MgHg2ZnTe4 (magnesium mercury zinc telluride) in #25 by SCAN => harmonic mean of the directional hole effective masses 0.103 m_0
Sn2CdO3 in Pmn21, on the lattice of Sn2MgO3 by SCAN => harmonic mean of the directional hole effective masses 0.357 m_0
POBr3 in Pmn21, on the lattice of POCl3 by MVS => harmonic mean of the directional hole effective masses 1.546 m_0
M'-LuTaO4 in P2/c, -1% biaxial strain in the (100) plane by r²SCAN => harmonic mean of the directional hole effective masses 1.903 m_0, E(ε) − E(0) 2.653 meV per atom, mean in-plane stress σ∥ (positive = tensile) -2.961 GPa
Hf2GeSiO8 in #82, biaxial ε∥ = +1%, (001) plane by r²SCAN (remark: doubtful) => harmonic mean of the directional hole effective masses 1.535 m_0, E(ε) − E(0) 2.849 meV per atom
NiCr2SnO6 (nickel chromium tin oxide) in #146 by r²SCAN (remark: doubtful) => harmonic mean of the directional hole effective masses 4.247 m_0
Cs2CoSeSF in #8 by BEEF-vdW (remark: doubtful) => harmonic mean of the directional hole effective masses 2.907 m_0
C8H6Te2 in #14 by PBEsol+D3(BJ) (remark: doubtful) => harmonic mean of the directional hole effective masses 1.322 m_0
Sr2TiPtO6 (strontium titanium platinum oxide) in #87 by r²SCAN (remark: doubtful) => harmonic mean of the directional hole effective masses 1.853 m_0
CuFeBr2I2 in P1, +1% biaxial strain in the (001) plane by HSE03 => harmonic mean of the directional hole effective masses 2.311 m_0, largest local spin magnetic moment μ_spin 3.919 μ_B
C6H8Cl2N2Ni in #13 by GGA-PBEsol (remark: doubtful) => harmonic mean of the directional hole effective masses 2.551 m_0
Ba2SnTe3 (barium tin telluride) in #15 by GLLB-SC => harmonic mean of the directional hole effective masses 1.064 m_0